Crystal & Theory & Remark & Result \\
\hline
single Cr adatom at a type-A step edge (square microfacet) of Ag(111) & DFT (PBEsol) & the same calculation in r2SCAN+rVV10 missed its lab check on barriers & diffusion barrier for hops on the terrace above the step 0.056 eV; step-edge diffusion barrier (hopping along the step's foot) 0.313 eV; downhill hopping barrier across the step, from the upper edge 0.530 eV; Ehrlich-Schwoebel (ES) barrier, hopping mechanism, as descent saddle minus terrace saddle 0.503 eV; activation energy for step descent via the exchange mechanism, starting at the upper edge 0.332 eV; Ehrlich–Schwoebel barrier for exchange (step-descent saddle energy minus terrace saddle energy) 0.305 eV \\
single Pt adatom at a type-A step edge (square microfacet) of Mg(0001) & DFT (PBEsol) & the same calculation in r2SCAN+rVV10 missed its lab check on barriers; the adatom is metastable, as it's lower once it enters or rearranges the surface; it may sink or react before it hops & diffusion barrier for hops on the terrace above the step 0.261 eV; step-edge diffusion barrier (hopping along the step's foot) 0.868 eV \\